With PBEsol on HSE06 geometries, we obtain for a manganese substitutional on germanium in rutile germanium(IV) oxide (charge 0, spin 3/2, about D2h symmetry, nucleus: Ge with 6 O at 1.87 to 1.91 Å, 2.87 Å from the atom with the most spin, mean of 2 alike) a ⁷³Ge quadrupolar coupling constant of 15.4 MHz and an integrated spin magnetization in the atom's Voronoi volume of 0.008 electrons. Calculations on a vacancy on the aluminum sublattice adjacent to a germanium substitutional on aluminum in sapphire (aluminum(III) oxide) (charge -1, spin 1/2, about C1 symmetry, nucleus: Ge with 6 O at 1.84 to 1.95 Å, part of the defect, 7.94 Å from the atom with the most spin) with DD-PBE0 on HSE06 geometries yield a ⁷³Ge quadrupolar coupling constant of -8.53 MHz and an integrated spin magnetization in the atom's Voronoi volume of 0.000 electrons.